First-principles data

Q: What does PBEsol give for ScWO4 (space group Cmmm)?
A: The mean atomic volume is 11.6 Å³ per atom.

Task: estimate the PBEsol result for NbPtGe (space group P6$_{3}$mc).
Answer: mean atomic volume 15.9 Å³ per atom

Q: What does vdW-DF3-opt2 give for Hf$_{2}$GaSb$_{3}$ (space group P-4m2) (under 4.5 GPa pressure)?
A: The mean atomic volume is 21.2 Å³ per atom.

Task: estimate the PBEsol result for ordered Mg$_{0.125}$Cd$_{0.5}$Hg$_{0.375}$Se (space group P3m1).
Answer: mean atomic volume 28.2 Å³ per atom

Q: What does MACE-MPA-0 (machine-learned potential) give for ordered Sr$_{0.5}$Ca$_{0.5}$O$_{2}$ (space group C2)?
A: The mean atomic volume is 14.3 Å³ per atom.

Q: What does optB88-vdW give for LiAgZnSiSe$_{3}$Te (space group P1)?
A: The mean atomic volume is 25.4 Å³ per atom.

Q: What does r2SCAN give for CaZrPbO$_{5}$ (space group P-1)?
A: The mean atomic volume is 14.2 Å³ per atom.

Task: estimate the PBEsol result for Ba2InTaO6 (space group Fm-3m).
Answer: mean atomic volume 14.1 Å³ per atom

Task: estimate the BEEF-vdW result for ordered Mg$_{0.2}$Cd$_{0.2}$Zn$_{0.6}$S (space group R3m).
Answer: mean atomic volume 22.2 Å³ per atom

Task: estimate the HISS result for Sc4Al3N7 (space group R3m).
Answer: mean atomic volume 9.9 Å³ per atom

Q: What does LDA give for LaInAl$_{3}$ (space group I4mm)?
A: The mean atomic volume is 21.6 Å³ per atom.

Task: estimate the HSE06 result for Pd$_{4}$Se (space group P-42$_{1}$c).
Answer: mean atomic volume 15.7 Å³ per atom

Q: What does WC give for LiAlI$_{4}$ (space group I-4) ((100) plane strained biaxially by -1.5%)?
A: The mean atomic volume is 39.3 Å³ per atom.

Task: estimate the PBEsol result for Sr$_{2}$Rh$_{3}$Al (space group R-3m).
Answer: mean atomic volume 18.7 Å³ per atom

Q: What does MACE-MPA-0 (machine-learned potential) give for Sr$_{2}$AuAs (space group Fm-3m)?
A: The mean atomic volume is 28.3 Å³ per atom.

Q: What does HSE06 give for ordered ScP$_{0.25}$As$_{0.75}$ (space group Cmmm) (-3% axial strain in the [010] direction)?
A: The mean atomic volume is 19.6 Å³ per atom.